Calculated properties

amorphous InGaZnO4 with an amorphous SiO2 overlayer, O atom (bonded to 1 H at 0.98 Å, 1 Ga at 1.86 Å and 1 In at 2.10 Å; bonded to the added H; 1.3 Å into the amorphous InGaZnO4 from the interface) at an O vacancy with added 2 H (charge +4; 0.8 Å into the amorphous SiO2 from the interface) in a stack | HSE06 ΔSCF (remark: atoms' shifts narrowly missed their lab check; one small model of the interface; includes a wider rearrangement of the stack; the passivant doesn't stay bonded at the defect) | O 1s binding energy shift relative to the average inside the defect-free amorphous InGaZnO4 2.58 eV
hydrogenated amorphous SiCN with 39 atomic percent hydrogen (simulated as Si36N22C28H54), reaction Si-H + NH3 → Si-NH2 + H2 of one molecule with one Si-H bond, H bound to 1 Si is displaced from Si with 2 H and 2 C ligands, at a single representative 1.49 Å bond | PBE0-D3(BJ) on r2SCAN+rVV10 geometries (remark: barely checked against measurements; the glass is a bond-switching model; probably about 0.2 eV too low, to judge by coupled cluster on molecules; includes a lasting rearrangement of the glass) | TS energy (relative to the isolated molecule and bare glass) 1.67 eV
otherwise H-terminated Si(001)-(2×1), reaction Si2H6(g) → Si2H5* + H* (dissociative adsorption; Si2H5 goes to the Ge atom and H to the Si atom) at the two atoms of one dimer (bare Si and bare Ge), 2.36 nm² slab cell | rev-vdW-DF2//r2SCAN+rVV10 (remark: not checked against measurements) | pre-reaction adsorption energy, negative when bound -0.46 eV | ΔE_rxn from the separated reactants to the product -2.01 eV
bare Ru(0001), C atom (bonded to 2 H, C and I) of intact adsorbed EtI, coverage 0.99 per nm² | RPBE ΔSCF on r2SCAN+rVV10 geometries (remark: its lab check passed, but had no case like this; at best metastable, as a reacted form is lower) | binding energy Eb of the carbon 1s level with respect to the Fermi energy after calibration to one experimental line 283.90 eV